formula & symmetry & case & theory & remark & result \\
\hline
GaN (gallium(III) nitride) & - & Si-Ca pair (Si_Ga–Ca_Ga), charge 0, C1 symmetry, local vibrational mode: the 2nd highest of 9, mainly a stretch of N-Si & r2SCAN & - & fraction of the mode's kinetic energy on one N atom 1.78 Å from the defect Si atom 0.62; fraction of the mode's kinetic energy localized on the defect's Si atom 0.19 \\
N2H4(ads) on F-precovered Mo(321) with an F areal density of 10.8 × 10^14 cm⁻² & - & A = 1.11 nm² & rev-vdW-DF2 & the layer rearranges into a higher form than its reference, and a lower one may exist & Bader charge on the adsorbate (net) 0.22 e; work function shift upon adsorption -0.72 eV; highest harmonic wavenumber of the adsorbate 3383 1/cm \\
Co (cobalt) & No. 225 & interstitial Br diffusion, ferromagnetic, path in which Br displaces a lattice Co atom and takes its site & RPBE + harmonic transition-state theory & not checked against measurements; the small cell strains the interstitial, raising its energy; the small cell strains the saddle, raising its energy; one saddle of the network is mostly a move of host atoms, with an assumed prefactor; most of the impurity would be trapped at vacancies, so a measured diffusivity would be lower & log₁₀ D (D in m²/s) at 100 °C -15.4; log₁₀ D (D in m²/s) at 400 °C -11.6; log₁₀ D (D in m²/s) at 800 °C -9.9; diffusion activation energy Q (from the slope of the Arrhenius plot at 400 °C) 0.62 eV; log10 of the diffusion pre-exponential factor D_0 (m²/s) at 400 °C -6.9 \\
monoclinic hafnia & No. 14 & S-La pair (S_O–La_Hf), charge 0, spin 1/2, on the O site with 3 Hf at a mean 2.08 Å, about C1 symmetry, nucleus: S with 2 O at 2.32 to 2.55 Å, 3 Hf at 2.45 to 2.74 Å and 1 La at 2.94 Å, part of the defect and with the most spin & DD-PBE0 on HSE06 geometries & this charge is never the stable one & ³³S NQCC -30.2 MHz; Voronoi atomic spin population ρ 0.545 electrons \\
amorphous multicomponent oxide with In, Ga and Zn cations in a mole ratio of 3:2:1 & - & O atom (neighbours Zn at 1.98 Å (which has 4 O), In at 2.11 Å (5 O), In at 2.24 Å (5 O), In at 2.26 Å (5 O); 2.55 Å from the defect) at an O vacancy holding one H (charge -1; as H on metal; the missing O was bonded to 1 In, 1 Ga and 2 Zn; nearest metals Ga at 1.8 Å, Zn at 2.1 Å, In at 2.4 Å, Zn at 2.7 Å and Ga at 3.2 Å) & LAK on r²SCAN geometries & such values missed their lab check; a learned potential made the glass; it may ionize in a larger cell; metals trap two of the electrons, and in HSE06 such forms are almost never as stable as charge +1 & ¹⁷O NMR quadrupolar coupling parameter C_Q -2.32 MHz; η_Q 0.70 \\
a single Ta adatom on Ni(100) & - & - & transition-state theory on RPBE & the same calculation in r2SCAN+rVV10 missed its lab check on barriers; the prefactor is assumed, and may be tenfold off & exchange frequency per pathway with a surface atom at 25 °C 0.0048 s⁻¹; exchange frequency per pathway with a surface atom at 100 °C 4.3 s⁻¹; exchange frequency per pathway with a surface atom at 250 °C 10000 s⁻¹; exchange frequency per pathway with a surface atom at 400 °C 730000 s⁻¹ \\
amorphous InGaO_x (In/Ga = 2/1) & - & Ga atom (bonded to 4 O at 1.82 to 1.92 Å), defect-free, melt-quenched sample 3 & r2SCAN & such values missed their lab check; a learned potential made the glass & ⁷¹Ga QCC (C_Q) 20.6 MHz; η_Q 0.24 \\
InGaZnO4 in a low-density amorphous state at 5.53 g/cm³ & - & O atom (bonded to 1 In, 1 Ga and 1 Zn; to 1 In, 1 Ga and 2 Zn without the defect; 2.23 Å from the defect) at an O vacancy with one H 3.2 Å away (charge -1; as H on metal; the missing O was bonded to 3 In and 1 Ga; the metals nearest to the vacant site are Zn at 1.4 Å, In at 1.8 Å, In at 2.3 Å, Ga at 3.0 Å and Ga at 3.5 Å) & LAK on r²SCAN geometries & such values missed their lab check; a learned potential made the glass; metals trap two of the electrons, and in HSE06 such forms are almost never as stable as charge +1; includes a lasting rearrangement of the glass & ¹⁷O NMR quadrupolar coupling parameter C_Q 5.23 MHz \\
As dangling-bond defect (two As–Ga back bonds, one As–Al) in the interfacial region of Al2O3 on As-terminated GaAs(001) & - & 1.0 Å into the GaAs from interface 2, the lower As-terminated (001) face of GaAs against Al2O3, total charge +1, reaction: among the atoms of As-H, a step that breaks As-H and forms As-H and As-As & HISS & one path at one site in one model; not checked against measurements & energy of the initial state relative to the neutral passivated site alone and a hole at the valence edge of GaAs -0.30 eV \\
product complex (PC) for the ligand exchange SnCl2(g) + AlI3(g) → SnClI(g) + AlClI2(g) & - & in the singlet electronic state & ωB97X-D3(BJ) & - & S_rel (298 K, 1 bar, separated reactants as zero) -167.9 J/(mol K); internuclear distance R(Sn–I) of the additional bond between the two reactant fragments 2.88 angstrom; Mayer bond order (MBO) of the additional Sn–I bond linking the reactants 0.66; internuclear distance R(Cl–Al) of the additional bond between the two reactant fragments 2.22 angstrom; Mayer bond order (MBO) of the additional Cl–Al bond linking the reactants 0.78; Σq_Hirshfeld (atoms of reactant 1) 0.02 e \\
an O vacancy holding two H in amorphous Ga-Zn oxide (Ga:Zn = 5:1) & - & mean over sites & HSE06 + transition-state theory with r²SCAN prefactors & a learned potential made the glass; not checked against measurements & log10 of the rate per second for two metal-bound H converting to H2, lowest-barrier path, charge 0, at 100 °C -5.0; log10 of the rate per second for two metal-bound H converting to H2, lowest-barrier path, charge 0, at 250 °C 0.2; log10 of the rate per second for two metal-bound H converting to H2, lowest-barrier path, charge 0, at 400 °C 3.1 \\
α-quartz silicon dioxide & No. 154 & vacancy-Zr pair (Vac_Si–Zr_Si), net spin moment: 0 μB for charge 0, 1 μB for charge -1 & r2SCAN & - & ΔQ in the one-dimensional configuration coordinate diagram (0/-1) 8.87 amu^½ Å; ΔR_max between charge states 0 and -1 1.28 angstrom \\
Ru(0001) with a (2×2) O adlayer at quarter-monolayer coverage in hcp hollows & - & band of the rock of CH3 bonded to Si (the highest in wavenumber of 3 such; 3 modes per cell) at the reacting site after the step SiMe3(NMe2) → SiMe3* + NMe2*, simulation cell of 1.0 nm² & r²SCAN+rVV10 & the product may have lower forms & relative weight of the specified vibration in the band 69 % \\
the aqueous cleavage of the Si-O bond of Si((CH2)3NH2)(OH)2-OSiH3 (a cluster model of a low-k film or a silane's monolayer) by acid hydrolysis with H3O⁺ & - & 3 further explicit waters, etchant at 1 mol/L, associative path & PBE0-D3(BJ)/SMD//B3LYP-D4 & this method missed its lab check & activation free energy at 25 °C (largest rise from the reactants or any earlier minimum) 93.2 kJ mol⁻¹; decadic logarithm of the Eyring–Polanyi rate per bond in s⁻¹ at 25 °C with etchant at 1 mol dm⁻³ -3.5 \\
an O vacancy with 2 N in place of 2 O beside it near the interface of amorphous SiO2 on amorphous InGaZnO4 & - & 1.6 Å into the amorphous SiO2 from interface 1 & HSE06 & one site in one model & net magnetic moment (spin only) in charge state +1 1 μ_B; largest local magnetic moment by Hirshfeld analysis, on N, charge state +1 0.69 μ_B \\
wurtzite AlN & P63mc & Zr on Al's site next to a vacancy of Al, charge 0, spin 1, about Cs symmetry, nucleus: N with 3 Al at 1.87 to 1.89 Å, with the most spin, mean of 2 alike & HSE06 & - & a_iso(¹⁴N) 14.3 MHz; nitrogen-14 anisotropic hyperfine parameter (A∥ − a)/2 19.0 MHz; ¹⁴N NQCC 5.59 MHz; quadrupolar asymmetry parameter η_Q 0.02; Voronoi atomic spin population ρ 0.844 electrons; PAW-sphere s spin population of the atom 0.021 electrons \\